Computed values

formula & symmetry & case & theory & result & lab value \\
\hline
LiIn2Sb & P4/mmm & - & r²SCAN & share of sunlight that a flat surface absorbs 22 %; plasmonic quality −ε1/ε2 at 300 nm 1.23; reflectance at 300 nm 68 %; transmittance of daylight through a film 10 nm thick 23 %; contrast of the reflectance between polarisations at 300 nm 11 points & - \\
NH4Cl3 & R3m & - & r²SCAN & density 1.84 g/cm³; energy above competing phases 46 meV/atom; cohesive energy 2.76 eV/atom & - \\
intermetallic Th$_3$Ru & C2/m & - & r2SCAN, for the best-conducting or the mean polarisation & energy of the lowest plasmon for the best-conducting or the mean polarisation 12.97 eV & - \\
intermetallic ZrNbGa$_6$ & P4/mmm & - & r²SCAN & resistivity at 300 K of a square wire 8 nm wide in r2SCAN 48.0 μΩ cm & - \\
Cd$_2$LaSbO$_6$ & R3 & - & r²SCAN & energy of formation -2.03 eV per atom & - \\
Mg4Sb2O9 & P-3c1 & - & r²SCAN & theoretical band gap 3.73 eV & - \\
Li$_4$CoH$_4$ (lithium cobalt hydride) & I4/m & - & r2SCAN+rVV10 & net moment 0.11 μB per atom & - \\
intermetallic CsThAu$_4$ & R-3m & - & r²SCAN & density 10.02 g/cm³; cohesive energy 3.87 eV/atom; states at Fermi level 0.536 per eV per atom & - \\
SrNi$_2$Ge (strontium nickel germanide) & R-3m & - & phonons alone in PBEsol, at 300 K & mean free path of electrons at 300 K 9.7 nm & - \\
CsSnF3 & Pm-3m & - & r2SCAN+rVV10 & theoretical Kane energy of the transition across the least direct gap 6.63 eV & - \\
Be$_6$Li$_6$K$_8$GeF$_{30}$ & Pm-3 & - & r2SCAN+rVV10 & energy of formation -3.28 eV per atom & - \\
Tl$_2$BaF$_4$ (thallium barium fluoride) & I4/mmm & - & an optimally tuned hybrid (PBE-based) & tuned share of exact exchange at short range 52.1 %; spread of the Wannier function that it's tuned on 2.28 Å² & - \\
KLiO (potassium lithium oxide) & P6$_3$/mmc & - & r2SCAN, on the structure from B3LYP & electronic permittivity in r2SCAN 2.91 & - \\
TlIn3Te2 & P3m1 & - & r2SCAN+rVV10 & energy of formation -0.27 eV per atom & - \\
Ba$_2$CaNbO$_6$H & Cm & - & DD-r2SCANH with spin-orbit coupling & theoretical band gap 6.19 eV & - \\
Li$_2$PtO$_2$ (lithium platinum oxide) & Immm & temperature: 300, grain: 20 & Boltzmann equation in PET-MAD (on a structure that the potential relaxed and DFT didn't) & mean lattice thermal conductivity at 300 K by the Boltzmann equation in a learned potential 12.40 W/(m K); lattice thermal conductivity in its best direction at 300 K by the Boltzmann equation in a learned potential 22.50 W/(m K); lattice thermal conductivity in its worst direction at 300 K by the Boltzmann equation in a learned potential 6.90 W/(m K); ratio of the best direction's lattice thermal conductivity to the worst's at 300 K by the Boltzmann equation in a learned potential 3.28; mean lattice thermal conductivity with one isotope of each element at 300 K by the Boltzmann equation in a learned potential 12.50 W/(m K); mean width of the phonons, as a share of their frequency, at 300 K by the Boltzmann equation in a learned potential 4.3 % & - \\
Sr2ZnN2 & I4/mmm & temperature: 300, bands: hse06, carriers: holes, doping: 19 & strained cells' stresses (r2SCAN+rVV10) & longitudinal modulus, as AMSET was given it 127 GPa & - \\
Cs$_2$BrClF$_2$ & Cmmm & - & r²SCAN & net moment 0.00 μB per atom & - \\
CdBi$_2$S$_3$Cl$_2$ & C2/m & - & r²SCAN & energy of formation -0.74 eV per atom & - \\
intermetallic Ta$_2$WRu & Fm-3m & - & PBEsol & resistivity at 300 K of a square wire 8 nm wide 33.6 μΩ cm & - \\
CsZnSb$_2$ (cesium zinc antimonide) & P2$_1$/c & - & Boltzmann equation in r2SCAN & mean lattice thermal conductivity at 300 K by the Boltzmann equation in r2SCAN 0.37 W/(m K); ratio of the best direction's lattice thermal conductivity to the worst's at 300 K by the Boltzmann equation in r2SCAN 1.92; lattice thermal conductivity in its worst direction at 300 K by the Boltzmann equation in r2SCAN 0.23 W/(m K) & - \\
Sr3Al2O6 & I4/mmm & - & r²SCAN & net moment 0.00 μB per atom & - \\
Ruddlesden-Popper PbBa$_2$O$_4$ & - & - & r²SCAN & hole mass in the heaviest direction 2.17 mₑ; holes' distance to the next band at their edge 0.05 eV; electrons' least distance to the next band, among the states near their edge 2.87 eV; holes' least distance to the next band, among the states near their edge 0.00 eV; distance from the electrons' edge to the other spin's 0.00 eV; distance from the holes' edge to the other spin's 0.00 eV & - \\
AcRu$_2$Ge$_2$ (actinium ruthenium germanide) & I4/mmm & - & r²SCAN & net moment 0.00 μB per atom & - \\
Hg$_3$SnF$_6$ (mercury tin fluoride) & R-3 & - & r²SCAN & net moment 0.00 μB per atom & - \\
kappa-Al$_2$O$_3$ & - & - & r2SCAN, of the electrons alone, at long wavelengths & refractive index 1.740; birefringence 0.010 & Al2O3 (corundum, R-3c): size of the birefringence = 0.008 (ruby and sapphire varieties); Al2O3 (sapphire, R-3c): refractive index = 1.762 (mean index) \\
intermetallic BaCa$_2$Au$_4$ & Immm & - & PBE & net moment 0.00 μB per atom & - \\
PbSn(BO3)2 & R-3 & - & r2SCAN, averaged at 300 K & mean hole mass 2.06 mₑ & - \\
ZnPtC$_4$N$_4$ & P4$_2$/mcm & - & r²SCAN & static permittivity 3.4 & - \\
Sr$_{19}$V$_{12}$O$_{49}$ (strontium vanadium oxide) & P3 & - & r²SCAN & density 3.85 g/cm³; energy above competing phases 38 meV/atom; cohesive energy 5.95 eV/atom & - \\
intermetallic Ba$_5$Tl$_2$In$_3$Pb & P-6m2 & - & anisotropic Eliashberg theory in PBEsol & superconducting temperature by anisotropic Eliashberg theory 0.5 K & - \\
Ba$_3$CaMoO$_7$ (barium calcium molybdenum oxide) & P2$_1$ & - & r2SCAN with independent particles and HSE06's gap, at long wavelengths & long-wave birefringence by independent particles 0.021; long-wave refractive index by independent particles 2.07 & - \\